Calculated properties

At the r²SCAN level, Sc2InGe2 in P4/mbm shows a shear modulus of 22 GPa and a Young's modulus (Y) of 61 GPa.
According to r²SCAN, lanthanum bismuth oxide (LaBiO$_4$) in No. 15 has a shear modulus of 53 GPa and a Young's modulus (Y) of 138 GPa.